First-principles data

With HSE, we obtain for Al₄P₂AsSb (#156) a calculated bandgap energy of 1.11 eV. With HSE, we obtain for TeO2 (C2) (-3% biaxial strain in the (100) plane) a calculated bandgap energy of 4.40 eV. Experiment gives unstrained TeO2 (α, P41212) an optical gap of 3.75 eV. With HSE, we obtain for TiSeTe (P3m1) (on the lattice of MnSeTe) a calculated bandgap energy of 0.00 eV. With DD-RSH-CAM, we obtain for MgCd₄S₂Se₃ (#44) a calculated bandgap energy of 2.47 eV.